{"formula": "NiSi", "sg": "Pnma", "case": "Mg migration by the vacancy mechanism, on Si's site, paired with a vacancy of Si, axes b < a < c", "xc": "RPBE on r²SCAN geometries", "remark": "not checked against measurements; an upper bound; activation energies built on it missed their lab check", "migration energy along [010] [eV]": 1.33, "upper bound on the migration barrier for three-dimensional diffusion [eV]": 1.59, "energy of the highest solute–vacancy exchange transition state above the lowest-energy solute–vacancy pair [eV]": 0.26}
{"formula": "H-terminated Si(110) (one H per surface Si atom)", "case": "etch step (*Si)(*SiH)2SiH + HF(g) + HF(g) → (*Si)(*SiH)2SiF + HF(g) + H2(g) (HF replacing H, with a second HF as the proton's relay), simulation box with 1.25 nm² in-plane area", "xc": "r²SCAN+rVV10", "remark": "its k-points omit Γ, so the gap may be too wide", "E_LUMO − E_vac of the slab (after the step, any gaseous product desorbed) [eV]": -3.37}
{"formula": "HCl adsorbed on fluorinated monoclinic ZrO2(001), with 7.5 bridging F per nm²", "case": "coverage 0.93 per nm², reacted: split into Cl (on Zr) and H (on O), 1 Cl-H bond opened", "xc": "r²SCAN+rVV10", "min. d(Cl–Zr), adsorbate Cl to surface Zr [Å]": 2.46, "min. d(H–O), adsorbate H to surface O [Å]": 0.97}
{"formula": "amorphous InGaZnO4 (cooled at 3 K/ps)", "case": "O atom (bonded to 2 In, 1 Ga and 1 Zn; 3.05 Å from the defect) at an O vacancy (charge 0; the missing O was bonded to 2 In and 1 Zn; nearest metals Zn at 1.6 Å, In at 1.9 Å, In at 1.9 Å, Ga at 3.3 Å and Zn at 3.6 Å)", "xc": "r²SCAN", "remark": "such values missed their lab check; a learned potential made the glass", "nuclear quadrupole coupling constant C_Q of ¹⁷O [MHz]": 2.72, "ηQ": 0.34}
{"formula": "Be-Ge co-doped wurtzite AlN with 8.33% Be and 8.33% Ge on the cation sites", "case": "0 GPa, Al40Be4Ge4N48 quasirandom supercell, single configuration", "xc": "r²SCAN+rVV10", "mean Z* of Al normal to the c axis [e]": 2.54, "mean Born effective charge of aluminum parallel to the c axis [e]": 2.70, "mean Z* of Be normal to the c axis [e]": 1.80, "mean Born effective charge of beryllium parallel to the c axis [e]": 1.88, "mean Z* of Ge normal to the c axis [e]": 3.03, "mean Born effective charge of germanium parallel to the c axis [e]": 3.16}
{"formula": "FeSi-type RuSi", "sg": "P213", "case": "interstitial Cr", "xc": "r²SCAN with HSE06 band edges", "remark": "an unsure finite-size correction; a lower state may be missing; this method missed its lab check on levels", "ZPL of the conduction-band-to-defect transition (initial charge state +3) [eV]": 0.37, "structural relaxation energy after a defect of charge +3 captures an electron [eV]": 0.01, "emission FWHM at 300 K for electron capture in charge state +3 [eV]": 0.05}
{"formula": "bare silicon (001) wafer surface, 2×1 reconstructed", "case": "reaction SiH2Cl2(g) → SiHCl2* + H* (dissociative adsorption; SiHCl2 goes to the C atom and H to the Si atom) at the two atoms of one dimer (bare Si and bare C), slab model with a 2.36 nm² lateral cell", "xc": "r²SCAN+rVV10", "remark": "not checked against measurements", "adsorption energy of the reactant before it reacts (negative values mean binding) [eV]": -0.51, "E(product) − E(separated reactants) [eV]": -2.59}
{"formula": "gas-phase dissociation SiMe2(OH) → SiMe(OH) + CH3", "xc": "PBE0-D3(BJ)//ωB97X-D3(BJ)", "remark": "not checked against measurements", "bond dissociation energy at 0 K [eV]": 2.36}
{"formula": "ruthenium aluminide", "sg": "Pm-3m", "case": "free-standing [111] NW (diameter 0.57 nm), 10 atoms per unit cell, composition Al5Ru5, T = 300 K, transport along the wire axis", "xc": "r²SCAN", "remark": "not checked against measurements; magnetic here, unlike the bulk, perhaps spuriously; a lower magnetic state may have been missed", "ballistic Landauer conductance [G₀]": 1.47, "area-specific ballistic conductance G_bal/A [×10¹⁵ S/m²]": 0.443, "specific ballistic conductance (G/A) divided by its bulk value": 0.319, "electrical conductivity normalized to the bulk value for the same constant relaxation time": 0.179, "majority-spin fraction of the ballistic conductance [%]": 43}
{"formula": "NH2* → NH* + H* on Mo(321)", "xc": "harmonic transition-state theory on optB88-vdW//rev-vdW-DF2", "remark": "the same calculation in rev-vdW-DF2 missed its lab check on barriers", "log10 of the forward rate constant in s⁻¹ at 200 °C": 2.7, "log10 of the forward rate constant in s⁻¹ at 300 °C": 4.5, "log10 of the forward rate constant in s⁻¹ at 400 °C": 5.8, "log10 of the backward rate constant in site⁻¹ s⁻¹ at 300 °C and unit coverages": 0.1}
{"formula": "a shorted capacitor of wurtzite Al0.67Sc0.33N (0001) between Ti-ended TiN(111) electrodes", "case": "8 cation planes thick, ordered alloy with zigzag chains of the rarer cation, rock-salt TiN strained to fit the film, abrupt single-domain model, with 2/3 N added for each outermost cation at its top interface, polarized toward the top interface", "xc": "r²SCAN+rVV10", "remark": "not checked against measurements", "mean out-of-plane polar cation–anion displacement δz in the bulk crystal [Å]": 0.50}
{"formula": "clean (111) facet of Cu", "case": "reaction Hf(NMe2)4 → Hf(NMe2)3* + NMe2* (Hf(NMe2)4 = tetrakis(dimethylamido)hafnium) at a full inhibitor layer of butanethiol (bound by BuSH → C4H9S* + ½ H2; 6.1 per nm²), 1.48 nm² of surface per supercell", "xc": "optB88-vdW//r²SCAN+rVV10", "remark": "not checked against measurements; a surface atom is drawn up, over an unknown barrier; from a constrained structure, not a true saddle; its electronic state is in doubt", "ETS − E(separated reactants) [eV]": 2.95, "activation energy from the adsorbed state [eV]": 3.67}
{"formula": "alpha-quartz silicon dioxide", "sg": "P3221", "case": "sulfur-for-oxygen substitution, lowest-energy configuration for each charge state", "xc": "DD-r²SCAN", "remark": "not checked against measurements", "(+/0) donor level above the valence band [eV]": 3.24, "shift per unit pressure of the (+1/0) defect level measured from the valence band edge, ET − EV [meV/GPa]": 50, "shift per unit pressure of the (+1/0) trap depth measured from the conduction band edge, EC − ET [meV/GPa]": 79}
{"formula": "wurtzite polymorph of ZnO", "case": "(0001) film strained biaxially by +2%, single-domain switching through the nonpolar layered hexagonal structure", "xc": "RPA@r²SCAN on r²SCAN+rVV10 geometries", "remark": "not checked against measurements", "ferroelectric switching energy barrier [meV per formula unit]": 172.6}
{"formula": "B-doped wurtzite GaN with B on 2.08% of cation sites", "case": "0 GPa, Ga47BN48 quasirandom supercell, single configuration", "xc": "r²SCAN+rVV10", "remark": "not checked against measurements", "electromechanical coupling coefficient k_t² [%]": 1.5}
{"formula": "a-In–Ga–Zn–O with cation ratio In:Ga:Zn = 1:1:2", "case": "O atom (bonded to 1 In, 1 Ga and 2 Zn; 3.23 Å from the defect) at an O vacancy (charge 0; the missing O was bonded to 1 In, 1 Ga and 2 Zn; nearest metals In at 1.5 Å, Zn at 2.2 Å, Zn at 2.3 Å, Ga at 2.7 Å and Zn at 3.5 Å)", "xc": "LAK on r²SCAN geometries", "remark": "such values missed their lab check; a learned potential made the glass", "nuclear quadrupole coupling constant C_Q of ¹⁷O [MHz]": 2.74}
{"formula": "dissociative electron capture by gaseous CoF4 to give CoF3⁻ and atomic fluorine", "xc": "CCSD(T)//ωB97X-D3(BJ)", "remark": "not checked against measurements; a large triples correction", "thermochemical threshold at 0 K [eV]": -2.05}
{"formula": "hydroxylated anatase TiO2(001) slab with 4.7 terminally bound OH per nm² of surface", "case": "C atom (in C6H15O3Ti; bonded to 3 H and C; one of 4 alike) of the adsorbed product of the step O-Ti(OiPr)3* + H2O → O-Ti(OH)(OiPr)2* + iPrOH (earlier: Ti(OiPr)4 binds at O-H and loses OiPr as iPrOH), coverage 0.78 × 10¹⁴ cm⁻²", "xc": "r²SCAN ΔSCF on r²SCAN+rVV10 geometries", "remark": "its lab check passed, but had no case like this; the real surface's full reconstruction is left out; the product may have lower forms", "C 1s XPS peak position on a binding-energy scale zeroed at the adsorbate-free surface's vacuum level and calibrated with one measured line [eV]": 289.97}
{"formula": "post-reactive complex for RhCl3 + Al(C2H5)3 → Rh(C2H5)Cl2 + Al(C2H5)2Cl (ligand exchange, gas phase)", "case": "spin-zero state", "xc": "ωB97X-D3(BJ)", "aluminum–chlorine distance for the bond that the reaction forms [Å]": 2.14, "MBO(Al–Cl) for the bond formed during the reaction": 0.96}
{"formula": "clean TiN(100) surface", "case": "reaction MoO2Cl2 → MoO2Cl* + Cl* at a full inhibitor layer of butylphosphonic acid (bound by BuPO3H2 → PC4H10O3* + ½ H2; 5.6 per nm²), less one molecule per cell,, 1.78 nm² of surface per supercell", "xc": "rev-vdW-DF2//r²SCAN+rVV10", "remark": "not checked against measurements; the adsorbed precursor is ionized, so this holds only at about one per cell", "activation energy from the adsorbed state [eV]": 1.18}
{"formula": "free-standing (001) slab of polar orthorhombic (Pca21) Hf0.5Zr0.5O2 with 6 cation layers", "case": "polar axis c, Hf and Zr in alternate planes, at -3% biaxial strain, with 1 × (OH⁻ added on the positive face and H⁺ added on the negative face) per 25 Å² cell", "xc": "r²SCAN+rVV10", "remark": "not checked against measurements", "deviation of the cation interplanar spacing d_1,2 from its bulk value (planes indexed from the surface with positive polarization charge) [%]": -2.9, "deviation of the cation interplanar spacing d_2,3 from its bulk value (planes indexed from the surface with positive polarization charge) [%]": -0.2, "deviation of the cation interplanar spacing d_3,4 from its bulk value (planes indexed from the surface with positive polarization charge) [%]": -0.2, "deviation of the cation interplanar spacing d_4,5 from its bulk value (planes indexed from the surface with positive polarization charge) [%]": 0.4, "deviation of the cation interplanar spacing d_5,6 from its bulk value (planes indexed from the surface with positive polarization charge) [%]": -0.5}
{"formula": "hydroxylated α-Al2O3(0001), with 15.3 bridging OH per nm², after replacing 5.1 OH per nm² by Br", "case": "1.37 nm² cell", "xc": "HSE06//r²SCAN+rVV10", "remark": "a rebuilt layer, which a real surface needn't reach", "vacuum level shift relative to the unmodified surface, referenced to the electrostatic potential deep in the slab [eV]": 3.83}
{"formula": "benzotriazole adsorbed on bare Ru(0001)", "case": "adsorbed without dissociation, 0.99/nm²", "xc": "vdW-DF2", "remark": "the same calculation in r2SCAN+rVV10 missed its lab check", "ΔE_ads (negative means binding) [eV]": -0.61}
{"formula": "V_O–La complex (2 La in place of 2 Hf adjacent to the vacancy) near the HfO2/InGaZn4O7 interface (both amorphous)", "case": "z = 0.2 Å into amorphous HfO2, with z = 0 at interface 1", "xc": "r²SCAN", "remark": "one site in one model; the same calculation in HSE06 missed its lab check", "+2/0 trap level above the valence band edge of amorphous InGaZn4O7 [eV]": 0.79}
{"formula": "NbSi2", "sg": "P6222", "case": "free-standing 0.44 nm thick (0001) film, 2 atomic layers, 300 K, current along [11-20]", "xc": "r²SCAN", "remark": "not checked against measurements", "ballistic-limit G/W [G₀/nm]": 3.66, "area-specific ballistic conductance G_bal/A [×10¹⁵ S/m²]": 0.646, "specific ballistic conductance (G/A) divided by its bulk value": 1.81, "electrical conductivity normalized to the bulk value for the same constant relaxation time": 2.28}
{"formula": "O interstitial in amorphous In-Zn-O (In:Zn = 1:3)", "case": "charge 0, as a peroxide ion, with O bonded to Zn at 1.94 Å, Zn at 2.08 Å, Zn at 2.15 Å, and O bonded to Zn at 1.99 Å, Zn at 2.14 Å, Zn at 2.29 Å", "xc": "r²SCAN", "remark": "a learned potential made the glass", "O–O bond length [Å]": 1.475, "ω_max of the defect (harmonic, host fixed) [cm^-1]": 878, "mean q_Bader of that O [e]": -0.71}
{"formula": "pair of neutral Ru and Ba atoms in vacuum", "case": "vs. Ecm, classical scattering on the repulsive part of V(r), lowest state found", "xc": "scalar-relativistic CCSD(T)", "remark": "not checked against measurements; less sure, as one determinant describes the pair poorly", "cross section for momentum transfer at an energy of 1000 eV [Å²]": 1.99, "cross section for momentum transfer at an energy of 3000 eV [Å²]": 1.08}
{"formula": "an isolated pair of neutral Rh and Sb atoms", "case": "lowest electronic state found, the interaction energy over the bare nuclei's repulsion", "xc": "scalar-relativistic r²SCAN", "remark": "not checked against measurements", "screening function at r = 0.8 Å": 0.0154, "screening function at r = 0.9 Å": 0.0109, "screening function at r = 1 Å": 0.00779, "screening function at r = 1.1 Å": 0.00558, "screening function at r = 1.2 Å": 0.00393, "screening function at r = 1.3 Å": 0.00272}
{"formula": "tantalum disilicide", "sg": "P6222", "case": "interstitial fluorine atom, F absorbed from F2 gas into its preferred site, coordinated to 1 Si and 2 Ta", "xc": "r²SCAN", "remark": "not checked against measurements", "energy of solution ΔE_sol (ZPE not included) [eV]": 0.91, "ZPE-corrected solution energy [eV]": 0.95}
{"formula": "InF3(01-12) facet", "case": "reaction In(CH3)* + F* + CH4(g) → In(CH3)2* + HF(g) at a top In atom (originally bonded to 6 F), periodic surface cell, 1.17 nm² in area", "xc": "rev-vdW-DF2//r²SCAN+rVV10", "remark": "not checked against measurements; a state may be metastable", "reaction energy of the ligand's uptake [eV]": 1.62}
{"formula": "pair of neutral Be and Tc atoms in vacuum", "case": "lowest state found, impact parameter b = 0, vs. Ecm", "xc": "scalar-relativistic Hartree-Fock", "remark": "not checked against measurements", "r_min(E = 1000 eV) [Å]": 0.3547, "r_min(E = 3000 eV) [Å]": 0.2135}
{"formula": "GaN", "sg": "P63mc", "case": "wurtzite structure, in uniaxial strain normal to (11-20), lateral lattice held", "xc": "PBEsol", "true tensile stress at 1.2% strain [GPa]": 4.04, "true tensile stress at 3% strain [GPa]": 9.66, "true tensile stress at 6% strain [GPa]": 17.9, "true tensile stress at 9% strain [GPa]": 24.7, "true tensile stress at 12% strain [GPa]": 30.1, "true tensile stress at 15% strain [GPa]": 34.2}